{"formula": "reaction Rh(C2H4)2(acac)* → Rh(CH3C(O)CHC(CH2)O)(C2H4)2* + H* on Rh(211) precovered with 5.6 CH3 per nm²", "case": "1.78 nm² cell, acac: acetylacetonate", "xc": "RPBE//rev-vdW-DF2", "transition-state energy referenced to the vapor-phase reactant [eV]": 3.87}
{"formula": "Cu substituting for Co at the coincidence interface of Si-terminated CoSi2(111) with Si-terminated 3C-SiC(111)", "case": "one solute atom per 1.10 nm², matched at 9:13 surface cells, rotated by 13.9°, SiC strained by 1.5% and 1.5%", "xc": "RPBE", "remark": "the same calculation in r2SCAN missed its lab check; an idealized interface, with no sites tried inside the SiC", "Rice-Wang change in work of separation per solute atom, solute on the CoSi2 fracture surface (negative if embrittling) [eV]": -0.31}
{"formula": "pre-reactive complex for the protonolysis reaction RhCl(CO)2 + CH3CH2OH → Rh(CH3CH2O)(CO)2 + HCl in the gas phase", "case": "singlet", "xc": "ωB97X-D3(BJ)", "entropy change from the isolated reactants at 298 K and 1 bar [J/(mol K)]": -172.7, "total Hirshfeld charge of the reactant 1 fragment [e]": -0.17}
{"formula": "amorphous HfO2 with 6.7 OH per nm²", "case": "Si atom (bonded to O and 3 C) of intact adsorbed SiMe3(OH), coverage 0.84 per nm²", "xc": "PBEsol ΔSCF on r2SCAN+rVV10 geometries", "remark": "its lab check passed, but had no case like this; one small patch, and a learned potential made the glass", "binding energy E_b of the silicon 2p3/2 level with respect to the vacuum level of the surface without adsorbates (calibrated to one measured line) [eV]": 105.67}
{"formula": "MgAl2O4 spinel", "sg": "Fd-3m", "case": "interstitial W", "xc": "DD-RSH-CAM", "remark": "a lower state may be missing; this method missed its lab check on levels", "0–0 transition energy for electron capture starting from charge state +4 [eV]": 5.41, "lattice relaxation energy for electron capture by the +4 charge state [eV]": 1.28, "mean phonon energy of the q → q − 1 electron-capture transition with q = +4 [meV]": 94, "lower bound to the Huang-Rhys S factor for electron capture at a centre in charge state +4": 13.7, "classical barrier height E_b for radiationless electron capture at defect charge +4 [eV]": 3.33, "peak emission energy E_em for electron capture at charge +4 (if radiative) [eV]": 4.13}
{"formula": "wurtzite ZnO with Na on 4.17% of the cation sites and In on 4.17% of the cation sites", "case": "stress-free, one quasi-random Zn44Na2In2O48 cell, lowest unconstrained path found for polarization reversal in 48 formula units", "xc": "DFT (LDA)", "remark": "not checked against measurements", "ΔE_sw (switching barrier) [meV per formula unit]": 58.6}
{"formula": "amorphous Ga-Zn oxide (Ga:Zn = 1:2)", "case": "Zn atom (bonded to 4 O; 3.28 Å from the defect) at an O vacancy holding two H (charge +2; as one H on metal and a hydroxyl; the missing O was bonded to 1 Ga and 3 Zn; nearest metals Ga at 1.7 Å, Zn at 2.3 Å, Zn at 2.8 Å, Zn at 3.0 Å and Zn at 3.4 Å)", "xc": "HSE06 on r2SCAN geometries", "remark": "such values missed their lab check; a learned potential made the glass", "C_Q(⁶⁷Zn) [MHz]": 20.9}
{"formula": "bare NiAl(110) surface", "case": "ordered monolayer of the phosphonic acid C8H19O3P (R-PO(OH)2 → RPO3H* + ½ H2, R = octyl), 3.46 molecules per nm², 2 per cell", "xc": "rev-vdW-DF2", "remark": "not checked against measurements", "average reaction energy per adsorbate (uncoated surface and gas as reference, negative = favourable) [eV]": -2.83, "reaction energy per unit area relative to the uncoated surface and gas-phase molecules (negative = favorable) [eV/nm²]": -9.8, "WF of the uncoated surface [eV]": 4.92}
{"formula": "amorphous In-Ga-Zn oxide (In:Ga:Zn = 1:4:1)", "case": "O atom (neighbours Ga at 1.85 Å (which has 5 O), Ga at 1.86 Å (4 O), Zn at 2.05 Å (5 O), Ga at 2.07 Å (6 O)), defect-free, quenched sample 7, 1 eV broadening, energy scale calibrated to ZnO's measured peak", "xc": "r2SCAN with a full core hole", "remark": "not checked against measurements; a learned potential made the glass", "O K-edge σ_abs at peak 1 of 4 [Mb]": 1.46, "cross section at the 2nd of 4 maxima in the O K-edge NEXAFS [Mb]": 0.63, "peak absorption cross section σ_peak at the oxygen K edge (3rd peak out of 4) [Mb]": 0.59, "maximum cross-section of the 4th of 4 peaks in the O K-edge absorption spectrum [Mb]": 0.52}
{"formula": "Ir(Me-amd)(CO)2 adsorbed on Ir(111) precovered with 11.2 Al per nm²", "case": "1.61 nm² cell, Me-amd: N,N'-dimethylacetamidinate", "xc": "RPBE//rev-vdW-DF2", "remark": "the same calculation in rev-vdW-DF2 missed its lab check on clean surfaces; the surface itself rearranges; an adsorbed state may be short-lived; the search may have missed a lower arrangement of the layer; it binds differently on the clean surface", "adsorption energy difference from the bare surface (positive if weaker) [eV]": -0.57}
{"formula": "gas-phase protolysis MnCp2 + CH3CH2OH → Mn(CH3CH2O)Cp + CpH", "xc": "ωB97M-V//ωB97X-D3(BJ)", "remark": "this method missed its lab check on activation energies; the saddle lies below the separated products; a ground state's spin is unsure", "activation enthalpy at 298 K (from separated reactants, sextet path) [kJ/mol]": 27.6}
{"formula": "bare WC(0001), ending in W", "case": "ordered monolayer of the phosphonic acid C10H6F17O3P (R-PO(OH)2 → RPO3H* + ½ H2, R = 1H,1H,2H,2H-perfluorodecyl), 2.73 molecules per nm², 1 per cell", "xc": "optB88-vdW on rev-vdW-DF2 geometries", "remark": "not checked against measurements; noisy by about 0.05 eV", "WF of the uncoated surface [eV]": 5.08}
{"formula": "Al", "sg": "Fm-3m", "case": "He migration by the interstitial mechanism", "xc": "RPBE + harmonic transition-state theory on rescaled r2SCAN geometries and vibrations", "remark": "not checked against measurements; rough, as the barrier is comparable to kT; most of the impurity would be trapped at vacancies, so a measured diffusivity would be lower", "base-10 logarithm of the diffusivity D (m²/s) at 100 °C": -7.4, "base-10 logarithm of the diffusivity D (m²/s) at 400 °C": -7.0, "base-10 logarithm of the diffusivity D (m²/s) at 800 °C": -6.9, "diffusion E_a (local Arrhenius slope, 400 °C) [eV]": 0.06, "common logarithm of the diffusion frequency factor D₀ in m²/s at 400 °C": -6.6}
{"formula": "a-GaZnO (Ga:Zn = 1:5)", "case": "Zn atom (neighbours O at 1.87, 1.93 and 1.96 Å; nearest metal Zn at 2.72 Å; 2.69 Å from the defect) at an O vacancy (charge +2; the missing O was bonded to 4 Zn; nearest metals Zn at 2.1 Å, Zn at 2.6 Å, Zn at 2.7 Å, Zn at 2.8 Å and Zn at 3.4 Å)", "xc": "LAK on r2SCAN geometries", "remark": "such values missed their lab check; a learned potential made the glass", "C_Q(⁶⁷Zn) [MHz]": 50.4, "quadrupolar asymmetry": 0.51}
{"formula": "Si(OH)3–CH3 + HF2⁻(aq) (Si–C cleavage, low-k SiCOH cluster model)", "case": "6 further explicit waters, etchant at 1 mol/L, associative path", "xc": "LC-ωPBE-D3(BJ)/SMD//B3LYP-D4", "remark": "this method missed its lab check; the change with temperature is unreliable", "log10 of the pseudo-first-order Eyring rate constant per bond in s⁻¹ at 80 °C and 1 mol/L etchant": -11.8}
{"formula": "gas-phase protolysis Ni(dmap)2 + N2H4 → Ni(NH2NH)(dmap) + Hdmap", "case": "Hdmap: 1-dimethylamino-2-propanol, dmap: 1-dimethylamino-2-propoxide", "xc": "PBE0-D3(BJ)//ωB97X-D3(BJ) (ωB97X-V for some structures)", "remark": "the same calculation in ωB97M-V missed its lab check on transition metals' reaction enthalpies", "reaction enthalpy ΔH_r (298 K) [kJ mol⁻¹]": 75.7}